First-principles data

RPBE predicts that Ru self-diffusion along the coincidence interface of Ru(0001) with N-terminated TiN(111) (16:13 surface unit cells, twist angle 13.9°, in-plane strain in TiN of 0.3% and 0.3%) (remark: the same calculation in r2SCAN missed its lab check; an idealized interface) has a V_Ru migration barrier along [2-1-10] of 2.01 eV, a V_Ru migration barrier along [01-10] of 2.01 eV, a Ru self-interstitial migration energy along [2-1-10] of 1.40 eV and a Ru self-interstitial migration energy along [01-10] of 1.40 eV.